Computed values

At the MACE-MPA-0 (machine-learned potential) level, LiCd2GaSe2S2 (Fmm2, #42) shows a polycrystalline transverse sound velocity of 1.970 km s⁻¹ and a Θ_D (elastic) of 223.8 K.
At the optPBE-vdW level, In4PAsBiSb (Pm, #6) shows a polycrystalline transverse sound velocity of 1.791 km s⁻¹ and a Θ_D (elastic) of 185.2 K.